Calculated properties

* InRu2Ta [P4/mmm, No. 123], In-site Ge, 1 in 8: HISS (remark: doubtful: the moment doesn't fit the electron count, so bands are partly filled on this k-mesh) calculated gap between the highest occupied and lowest unoccupied levels 0.000 eV, total spin magnetic moment of the cell 1.5 μ_B, largest atomic spin magnetic moment 0.172 μ_B
* MoS4Te2W2 [Cm, No. 8]: rev-vdW-DF2 formation energy per atom -0.67 eV per atom
* RhAg8 [I4/mmm]: hybrid DFT (HSE06) near-Fermi-level density of states (DOS, window half-width ≈ 0.4 eV) 0.299 states/eV per atom
* AlIn2Sb3 [Pmmn, No. 59], (100) surface plane, 10.0 Å film: DFT (r2SCAN) WF 4.26 eV
* Co2Cu2Ni [C2/m, No. 12]: rev-vdW-DF2 net magnetic moment μ 0.74 μB/atom
* Cd2SnO4 [C2/m]: DFT (r2SCAN) calculated smallest direct gap 1.108 eV
* CdMgS4Zn2 [I-42m, No. 121], Zn-site Hg, 1 in 8: DFT (r2SCAN) a 5.593 Å, c-axis length 11.29 Å, avg. dopant–NN distance (4 neighbors) 2.544 Å, relative change in volume per atom 1.766 %
* Ca9Ag18Cd2Ga16 [I4mm], close pair: DFT (r2SCAN) near-Fermi-level density of states (DOS, window half-width ≈ 0.4 eV) 0.466 states/eV per atom
* Cd3Mg2SeTe4 [R3m, No. 160], (11-20) surface plane, 6.8 Å film: TASK VBM depth below vacuum 5.73 eV
* EuIn4, (110) thin film, about 9 Å thick, with Tl for the outermost In: DFT (r2SCAN) WF 3.54 eV
* HfMg3Sc4 [P4/mmm, No. 123], (110) surface plane, 9.1 Å film: hybrid DFT (HSE06) calculated electronic band gap 0.00 eV
* AgMgPdZr [F-43m, No. 216], (110) surface plane, 13.9 Å film: DFT (LDA) near-Fermi-level density of states (DOS, window half-width ≈ 0.2 eV) 0.668 states/eV per atom